{"formula": "RhCl₂(ads) → RhCl(ads) + Cl(ads) on Rh(111) at an O precoverage of 9.9 nm⁻²", "case": "surface cell area 1.01 nm²", "xc": "harmonic transition-state theory on rev-vdW-DF2", "remark": "this method missed its lab check on clean surfaces' barriers; the layer rearranges into a higher form than its reference, and a lower one may exist; the barrier may be too high, as the path starts above the reactants' lowest state; the search may have missed a lower arrangement of the layer; no saddle, and the path may rise further", "log10 kf(200 °C) in s⁻¹": 7.6, "log10 kf(300 °C) in s⁻¹": 8.6, "log10 kf(400 °C) in s⁻¹": 9.3, "log10 of the site-normalized backward rate constant in s⁻¹ at unit coverages, 300 °C": 12.8}
{"formula": "Ti-substituted Hf₀.₅Zr₀.₅O₂ (monoclinic, P21/c) with a Ti cation fraction of 6.25%", "case": "on a (111) polar-phase template at +2% epitaxial strain, in its own energetically favored orientation, one Hf₁₅Zr₁₅Ti₂O₆₄ quasirandom configuration", "xc": "r2SCAN+rVV10", "average Z*_Born(Ti) [e]": 5.16, "average Z*_Born(Hf) [e]": 5.24, "average Z*_Born(Zr) [e]": 5.30, "average Z*_Born(O) [e]": -2.63}
{"formula": "alpha-Al₂O₃", "case": "carbon dopant on an aluminum site paired with a nitrogen dopant on an oxygen site (C_Al–N_O), charge +1, spin 1/2, about C1 symmetry, nucleus: O with 1 C at 1.31 Å and 2 Al at 2.02 to 2.21 Å, 2.3 Å from the atom with the most spin", "xc": "DD-PBE0 on HSE06 geometries", "remark": "this charge is never the stable one", "isotropic hyperfine parameter a for ¹⁷O [MHz]": -4.20, "¹⁷O dipolar hyperfine coupling T (A∥ = a_iso + 2T) [MHz]": -7.36, "¹⁷O quadrupole coupling constant [MHz]": -8.58, "spin density integrated over the atom's Voronoi cell [electrons]": 0.038}
{"formula": "SiH₃N(CH₃)₂* → SiH₂N(CH₃)₂* + H* on the Si-terminated Mo₅Si₃(110) surface", "xc": "rev-vdW-DF2", "remark": "not checked against measurements", "surface reaction energy ΔE, each adsorbate in its own cell [eV]": -0.70}
{"formula": "Ru(CO)₂ on CO-precovered Ru(0001) (7.9 CO/nm²)", "case": "surface cell area 1.02 nm²", "xc": "rev-vdW-DF2", "remark": "this method missed its lab check on clean surfaces; an adsorbed state may be short-lived", "ΔEf [Ru(s), CH₄(g), H₂O(g), H₂(g) reference] [eV]": 3.87, "ΔΔE_ads vs. clean surface (positive = weaker binding) [eV]": 1.07}
{"formula": "a-InGaZnO (In:Ga:Zn = 3:1:1)", "case": "In atom (neighbours O at 2.06, 2.07, 2.13, 2.14 and 2.24 Å; nearest metal In at 3.18 Å; 4.23 Å from the defect) at an O vacancy (charge +1; the missing O was bonded to 2 In and 1 Zn; nearest metals In at 1.5 Å, In at 2.5 Å, Zn at 2.7 Å, Ga at 3.2 Å and In at 3.5 Å)", "xc": "r²SCAN", "remark": "a learned potential made the glass; this form is never the stable one in HSE06", "atomic s spin population ρs in the PAW sphere [electrons]": 0.001, "p-orbital spin population in the atom's PAW sphere [electrons]": -0.001, "net spin of d character in the atom's projector augmented-wave sphere [electrons]": 0.000}
{"formula": "CaF2-type CoSi₂", "case": "hafnium dopant on a cobalt site (Hf_Co)", "xc": "r²SCAN", "remark": "not checked against measurements", "defect relaxation volume [Å^3]": 16.4, "minimum dE_f/dε over defect orientations for biaxial tensile strain in the (001) plane [meV/%]": -457, "maximum dE_f/dε over defect orientations for biaxial tensile strain in the (001) plane [meV/%]": -13, "strain derivative of the defect formation energy for uniaxial stress along [100] (tensile strain positive), minimum over defect orientations [meV/%]": -143, "strain derivative of the defect formation energy for uniaxial stress along [100] (tensile strain positive), maximum over defect orientations [meV/%]": 134}
{"formula": "clean W(110) surface", "case": "full inhibitor layer of methanesulfonic acid (bound by MeSO3H → CH3SO3* + ½ H2), A = 1.48 nm², θ = 6.1 molecules nm⁻²", "xc": "r2SCAN+rVV10", "average O-W bond length to the surface [Å]": 2.17, "average S-W bond length to the surface [Å]": 3.00, "mean Bader charge of the largest adsorbed fragment of a molecule [e]": -0.72, "change in the cell's dipole moment from the uninhibited surface (positive if its positive end points outward) [e Å]": 1.53}
{"formula": "clean amorphous InGaZnO₄ surface", "case": "Si atom (bonded to N and 3 C; one of 2 alike) of intact adsorbed SiMe3(NHSiMe3), 0.86 nm⁻² coverage", "xc": "r2SCAN ΔSCF on r2SCAN+rVV10 geometries", "remark": "its lab check passed, but had no case like this; one small patch, and a learned potential made the glass; a bond of the surface opens", "Si 2p3/2 binding energy (referenced to the vacuum level of the adsorbate-free surface, calibrated to one measured line) [eV]": 106.69}
{"formula": "amorphous Si₃N₄ film surface with NH₂ and NH site densities of 4.3 and 4.3 nm⁻², respectively", "case": "reaction MeSO3H → O3SMe* + H* (by O-H scission, opening one of the surface's Si-N bonds; MeSO3H = methanesulfonic acid), 1.16 nm² supercell", "xc": "r2SCAN+rVV10", "remark": "not checked against measurements; its edge-sharing tetrahedra may be unusually reactive; one patch of a glass that a learned potential made; the slab has a lower form", "reaction energy to the adsorbed products, relative to the separated reactants [eV]": -1.36}
{"formula": "lutetium-doped wurtzite Al₀.₇₅Sc₀.₂₅N (2.08% of cation sites)", "case": "0 GPa, one Al₃₅Sc₁₂LuN₄₈ quasirandom supercell, spatially uniform +P to −P switching through P6_3/mmc", "xc": "r2SCAN+rVV10", "volume per cation at the transition state [Å^3]": 21.61, "c/a ratio at the transition state": 1.291, "calculated electronic band gap (at the transition state) [eV]": 2.26}
{"formula": "amorphous Ga-Zn-O with Ga:Zn = 2:1", "case": "Zn atom (neighbours O at 1.93, 1.95 and 2.04 Å; H at 1.92 Å; nearest metal Zn at 2.95 Å; 1.92 Å from the defect) at an O vacancy holding one H (charge 0; as H on metal; the missing O was bonded to 2 Ga and 1 Zn; nearest metals Zn at 1.9 Å, Ga at 2.0 Å, Ga at 2.5 Å, Ga at 2.7 Å and Ga at 3.2 Å)", "xc": "r²SCAN", "remark": "not checked against measurements; a learned potential made the glass; the isotropic part lacks core polarization; this form is never the stable one in HSE06", "a_iso(⁶⁷Zn) [MHz]": 21.1, "smallest-magnitude principal value of the ⁶⁷Zn hyperfine tensor [MHz]": 18.9, "intermediate-magnitude principal component of the zinc-67 hyperfine interaction [MHz]": 19.5, "largest-magnitude principal value of the ⁶⁷Zn hyperfine tensor [MHz]": 24.8}